With r²SCAN, we obtain for vacancy-assisted Hf migration in MoSi2 in I4/mmm (on Mo's site, paired with a vacancy of Mo, rich limits set by the pure elements or spontaneous vacancies, ignoring other compounds) (remark: this method missed its lab check; may not be converged with the cell's size; an upper bound; diffusion in real samples may be far faster) a diffusion activation energy at the equilibrium vacancy concentration under Mo-rich conditions of 10.07 eV and a diffusion activation energy at the equilibrium vacancy concentration under Si-rich conditions of 8.66 eV.
With r2SCAN+rVV10, we obtain for one HCl molecule in amorphous SiO2 of ordinary density, built by bond switching (at one cell's lowest site, centred 3.19 Å from the nearest atom of the undisturbed glass, closest contact H to O 1.95 Å, at rest) (remark: the glass is a bond-switching model) a sum of the net Bader charges of the molecule's atoms of -0.01 e, an internuclear distance of the molecule's bond of 1.292 Å, a greatest distance moved by any atom of the glass of 0.05 Å and a distortion energy of the glass matrix of 0.02 eV.
Calculations on Mg on Cu's site in Cu2O in Pn-3m (net spin 1 μB at charge 0 and 0 μB at charge -1, in a metastable form at charge -1) with DD-r2SCAN (remark: it has rearranged away from the named sites; such values missed their lab check) yield a PL FWHM (0 K, hole capture, initial charge -1) of 0.13 eV.
With PBEsol, we obtain for the band of the Hf-Cl stretch of Cl bonded to Hf (mixed with the Zn-S stretch of SH bonded to Hf and Zn; one mode per cell) at the reacting site after the step S-H* + HfCl4 → S-HfCl3* + HCl on zinc-blende ZnS(110), with one H2S for each top Zn, a third of them split into SH and H (1.2 nm² cell) (remark: not checked against measurements; the product may have lower forms) an IR intensity per cell with the field normal to the surface of 3.5 km/mol.
With r2SCAN ΔSCF on r2SCAN+rVV10 geometries, we obtain for a C atom (bonded to N and 2 C) of intact adsorbed aniline on bare (111) surface of cubic bixbyite In2O3 (coverage 0.56 per nm²) a C 1s core-level binding energy (CLBE, from the surface's pre-adsorption vacuum level, aligned to one measured peak) of 291.77 eV.
With CCSD(T)//ωB97X-D3(BJ), we obtain for the gas-phase dissociation BMe2(NEt2) → BMe2 + NEt2 (remark: not checked against measurements) a bond strength (BDE, 0 K) of 5.33 eV.
Calculations on Mn substituting for Ge at the Lomer dislocation in Ge in Fd-3m (Burgers vector 1/2⟨110⟩, line along ⟨110⟩, glide plane (001), core structure: 5/7 ring, one defect per 16.1 Å of line) with HSE06 on r2SCAN geometries (remark: the same calculation in r2SCAN missed its lab check in Si; an electronic state is unsure; the crystal between the cell's cores is strongly sheared) yield a defect–dislocation binding energy at E_F = E_V + 0.05 eV, positive for attraction of 1.21 eV and a defect–dislocation binding energy at E_F = E_V + 0.14 eV, positive for attraction of 1.39 eV.
With rev-vdW-DF2, we obtain for an ordered monolayer of the alcohol C8H18O (R-OH → RO* + H*, R = octyl, H* on a surface anion) on bare rutile TiO2(110) (remark: this kind of calculation missed its lab check; sensitive to the slab's thickness; at one density or more, protons moved, so the layer isn't quite the equation's product) a molecular areal density of lowest energy per molecule (candidates 2.61, 3.49 and 5.23) of 3.49 molecules/nm².
Calculations on a free-standing (101) film of 4 cation layers cut from polar orthorhombic (Pca21) ZrO2 (polar axis c, with 3 H2O taken up on each face and 1 × (H⁺ taken off on the positive face and H⁺ added on the negative face) per 37 Å² cell) with HSE06 on r2SCAN+rVV10 geometries (remark: not checked against measurements; the bare film is only metastable; sensitive to the arrangement of H) yield an IP − IP_bare (each from the bulk valence band edge and averaged over both faces) of -0.59 eV.
Calculations on vacancy-assisted Be migration in RuSi in Pm-3m (on Ru's site, paired with a vacancy of Ru) with r²SCAN yield a beryllium Bader net charge in the minimum-energy state of 1.53 e, a magnetic moment of the beryllium atom in the minimum-energy configuration of 0 μB, a relaxation volume in the lowest-energy state of -7.3 Å3, a closest Be-Si contact in the lowest-energy structure of 2.49 Å and a closest Be-Ru contact in the lowest-energy structure of 2.83 Å.
With r²SCAN, we obtain for the (211) surface of SrO in Fm-3m (15.8 Å slab, relaxed in the 1×1 cell, cut between atomic planes 1.05 Å apart, with Sr and O outermost on both sides, for the outermost Sr atom) (remark: may depend on the slab's thickness) a vertical shift from the bulk lattice site (positive towards the vacuum) of 0.47 Å, a magnitude of the lateral shift from the unrelaxed bulk position of 2.28 Å, a QTAIM atomic charge of 1.44 e and a shortest Sr-O interatomic distance of 2.247 Å.
With r2SCAN+rVV10, we obtain for the reaction N-H* + InEt3 → N-InEt2* + C2H6 (first ligand exchange) on β-Si3N4(0001) with 6.0 NH2 and 6.0 NH per nm² (1.50 nm² cell) a top of the slab's occupied states referenced to vacuum before the step of -4.24 eV, a vacuum-aligned lowest empty level of the slab before the surface reaction of -0.54 eV and a surface-normal dipole of the simulation cell at the TS minus that of the surface before reaction (positive outwards) of -0.19 e Å.
Calculations on substitutional platinum on an tungsten site in a-W2C (mean over sites) with r²SCAN (remark: not checked against measurements; a learned potential made the glass; only 1 site gave a value; sites were chosen for an easy hop of the host's atom) yield a binding energy to a neighboring W vacancy (positive = attractive) of -0.82 eV, a migration barrier into a neighboring W vacancy of 1.12 eV and a vacancy-assisted diffusion activation energy measured from the W self-diffusion value (difference of migration barriers, less the binding to the vacancy) of 0.92 eV.
Calculations on Si on Hf's site next to interstitial O in HfZrO4 in Pc (polar orthorhombic phase, Hf and Zr in alternate (001) planes, charge +1, spin 1/2, about C1 symmetry, nucleus: O with 1 Si at 1.88 Å, 1 Hf at 2.09 Å and 1 Zr at 2.19 Å, 2.43 Å from the atom with the most spin) with r2SCAN on HSE06 geometries (remark: this charge is never the stable one; in a test radical the isotropic part was over 25% off the all-electron value) yield a Fermi contact hyperfine coupling a_iso of ¹⁷O of -4.06 MHz and a uniaxial hyperfine constant b of the oxygen-17 nucleus (A∥ = a + 2b) of -6.78 MHz.
With HSE06, we obtain for Sc_Hf near the a-HfO2/a-InGaZn4O7 interface (0.7 Å into the amorphous HfO2 from interface 1, at a site bonded to 5 O) (remark: one site in one model; a metastable level; this method missed its lab check; includes rebonding) a ΔQ (0/-1) of 9.2 amu^½ Å.
Calculations on a Si dangling bond (backed by two Si and one Ge) with added H near the interface of nitrided SiO2 on Si0.75Ge0.25(110) strained to Si (1.0 Å into the Si0.75Ge0.25 from interface 2) with HSE06 (remark: one site in one model; a lower structure may be missing; this method missed its lab check) yield a passivation reaction energy relative to H2 molecules, with the Fermi level at Si0.75Ge0.25 midgap (negative if exothermic) of -1.16 eV.
Calculations on an O atom (of a hydroxyl; neighbours Zn at 2.04 Å (which has 5 O), Zn at 2.04 Å (4 O), Zn at 2.09 Å (4 O); H at 1.002 Å; 1.0 Å from the defect) at interstitial H (charge -1; as a hydroxyl; nearest metals Zn at 2.3 Å, Zn at 2.5 Å, Zn at 2.5 Å, Zn at 2.6 Å and Ga at 2.9 Å) in a-InGaZnO (In:Ga:Zn = 1:1:4) with r²SCAN (remark: such values missed their lab check; a learned potential made the glass; it may ionize in a larger cell; metals trap two of the electrons, and in HSE06 such forms are almost never as stable as charge +1; includes a lasting rearrangement of the glass; the sign means little, as η is near 1) yield a NQCC C_Q for ¹⁷O of 3.78 MHz and an EFG asymmetry parameter η of 0.92.
Calculations on Li on Zr's site in amorphous Cu50Zr50 (mean over sites) with PBEsol on r2SCAN geometries (remark: not checked against measurements; a learned potential made the glass; only 1 site gave a value) yield a substitutional formation energy referenced to bulk Li and bulk Zr of 0.66 eV.
With r²SCAN, we obtain for an In atom (bonded to 6 O at 2.10 to 2.30 Å) in amorphous In-Ga oxide (In:Ga = 2:1) (defect-free, quenched sample 8) (remark: such values missed their lab check, which had only other elements; a learned potential made the glass) an indium-115 quadrupolar coupling C_Q of 232 MHz and an EFG asymmetry parameter η of 0.75.
Calculations on ZnTe (F-43m) with a substitutional phosphorus concentration of 1.1×10²¹ cm⁻³ (6.25% of the tellurium sublattice) (periodic array of neutral dopants, at the undoped r2SCAN+rVV10 lattice, no spin-orbit coupling) with HSE06 on r2SCAN geometries (remark: not checked against measurements) yield a Fermi level depth below the valence band maximum (undoped host, rigid-band approximation, same hole concentration) of 0.255 eV and a rigid-band density of states at the Fermi level of the undoped host at the same hole concentration of 6.8e+21 per eV per cm³.
Calculations on a C atom (bonded to 2 H, C and S) of intact adsorbed EtSH on pristine (1-102) facet of α-phase Al2O3 (coverage 0.82 per nm²) with r2SCAN on r2SCAN+rVV10 geometries (remark: at best metastable, as a reacted form is lower) yield a Q_Bader of C (ground state) of -0.09 e, a Bader charge on C in the core-hole state, including the charge of the hole of -1.08 e and a core-hole-induced increase in the adsorbate's Bader electron count (overestimates CT) of 0.16.
With HSE06-D3(BJ) on r2SCAN+rVV10 geometries, we obtain for 1H-WSe2 monolayer (free-standing) with two nearest-possible Se vacancies on opposite faces, plus one Br atom (at the transition state for passing through) (remark: bonds of the sheet break open; new bonds form within the sheet; an electronic state is unsure) a total magnetic moment of 1 μB and a calculated E_g at Γ (79-atom periodic sheet) of 0.60 eV.
With r²SCAN, we obtain for a Zn atom (bonded to 4 O at 1.93 to 2.06 Å) in a-InGaZnO (In:Ga:Zn = 3:2:1) (defect-free, quenched sample 4) (remark: such values missed their lab check; a learned potential made the glass) a QCC C_Q for Zn-67 of 21.5 MHz and an EFG asymmetry parameter η of 0.29.
With BEEF-vdW on rev-vdW-DF2 geometries, we obtain for an ordered monolayer of the amine C18H39N (R-NH2 → RNH2*, R = octadecyl) on adsorbate-free Au(111) surface (3.92 molecules per nm², 2 per cell) (remark: not checked against measurements; without the herringbone reconstruction) a surface work function prior to functionalisation of 5.39 eV.
Calculations on an In atom (bonded to 6 O; to 5 O without the defect; 3.57 Å from the defect) at an O vacancy (charge 0; the missing O was bonded to 3 In; nearest metals In at 2.1 Å, In at 2.2 Å, In at 2.8 Å, In at 3.6 Å and In at 3.6 Å) in amorphous In-Ga-Zn oxide (In:Ga:Zn = 10:1:1) with r²SCAN (remark: not checked against measurements; a learned potential made the glass; it may ionize in a larger cell; includes a lasting rearrangement of the glass; with the core hole its sign may differ) yield an initial-state In 1s binding energy relative to the average for indium in the defect-free film of 0.19 eV and a defect-induced initial-state shift in the In 1s binding energy of the same atom of 0.01 eV.
Calculations on a thermal ALD process for Mo2N with a MoF5 dose, then a N2H4 dose, on Mo/N-terminated β-Mo2N(001) (doses: 10 Pa for 2 s then 100 Pa for 10 s, with 5 s purges) with a mean-field microkinetic model on rev-vdW-DF2 (worse than guessing on published processes) (remark: this model missed its lab check; the model lacks some of a nitride's states, so a lack of growth may be false; growth from the precursor alone may be false; saturation is unsure, as dense layers rebuild the surface; no growth of Mo2N; that may be false, as this functional puts deposition too far uphill) yield a net areal density of Mo atoms added per cycle at 400 °C of 0.00 atoms/nm² and a net areal density of N atoms added per cycle at 400 °C of 0.00 atoms/nm².
With HSE06, we obtain for a vacancy–S defect pair (V(N)–S(N)) in wurtzite AlN (charge -1, spin 1/2, about C1 symmetry, nucleus: N with 4 Al at 1.86 to 1.97 Å, 4.7 Å from the atom with the most spin) an atomic p spin population ρ_p (PAW sphere) of 0.021 electrons.
Calculations on interstitial N in diamond cubic Si in Fd-3m (charge +1) with PBEsol (partly with r2SCAN force constants) + T-matrix (remark: not checked against measurements; from a small supercell, whose images affect the defect strongly; rough, as an atom is too loosely held to be harmonic) yield a f_res,min from the phonon scattering phase shifts, sharp or broad resonance of 1.9 THz.
Calculations on H3O⁺-assisted Ga–As bond oxidation by H2O2 in aqueous solution for the Ga(OH)2(H2O)-AsH2 cluster model of GaAs (3 further explicit waters, etchant at 1 mol/L, its parts already together, multistep oxidation) with ωB97M-V/SMD//B3LYP-D4 (remark: this method missed its lab check; probably too high, as this functional overestimates saddles with a long O-O bond; the metal has fewer neighbors than in many solids, so may react far more easily than its film; the metal may hold too few waters; ωB97M-V's barriers on metals are below measured ones) yield an effective activation Gibbs energy at 25 °C (maximum rise above the lowest preceding minimum, reactants included) of 105.9 kJ mol⁻¹ and a lg(k/s⁻¹) per bond from Eyring theory at 25 °C and c(preassociated etchant) = 1 mol/L of -5.8.
With G0W0@ωB97X-D3(BJ)//ωB97X-D3(BJ), we obtain for gaseous In(CH2tBu)Cl2 (name: dichloro(neopentyl)indium) (remark: not checked against measurements) a BE of occupied level 8 (levels counted from the highest, degeneracies grouped) of 14.0 eV, a BE of occupied level 9 (levels counted from the highest, degeneracies grouped) of 14.5 eV, a BE of occupied level 10 (levels counted from the highest, degeneracies grouped) of 14.7 eV, a BE of occupied level 11 (levels counted from the highest, degeneracies grouped) of 15.9 eV, a BE of occupied level 12 (levels counted from the highest, degeneracies grouped) of 18.4 eV and a BE of occupied level 13 (levels counted from the highest, degeneracies grouped) of 22.1 eV.
Calculations on W at the Ga position in InGaZnO4 in P2/m (Ga and Zn ordered in rows, charge +1, spin 1, about Cs symmetry, nucleus: In with 6 O at 2.15 to 2.26 Å, 3.7 Å from the atom with the most spin) with DD-PBE0 on HSE06 geometries (remark: the isotropic part lacks core polarization) yield a ¹¹⁵In isotropic hyperfine constant of 36.7 MHz and a ¹¹⁵In anisotropic HF coupling A_aniso (A∥ = A_iso + 2A_aniso) of 1.28 MHz.
Calculations on a Li–Be defect pair (Li(i)–Be(Ga)) in wurtzite GaN (charge 0) with r²SCAN (remark: such values missed their lab check, which had only other elements) yield a Ga 2p BE(defective) − BE(pristine), initial state only, 2-atom mean for the lower-valued of 2 kinds of site at 2.7 Å from the defect centre of 0.10 eV, a Ga 2p BE(defective) − BE(pristine), initial state only, 2-atom mean for the higher-valued of 2 kinds of site at 2.7 Å from the defect centre of 0.26 eV, a Ga 2p E_B(defective) − E_B(pristine) in the initial-state picture for an atom 3.6 Å from the defect centre of 0.17 eV, a Ga 2p E_B(defective) − E_B(pristine) in the initial-state picture for an atom 3.9 Å from the defect centre of -0.11 eV and a Ga 2p E_B(defective) − E_B(pristine) in the initial-state picture for an atom 4.0 Å from the defect centre of -0.12 eV.